DFT results

crystal	space group	theory	G [GPa]	E [GPa]
PbPd2La2	No. 127	DFT (r2SCAN)	28	75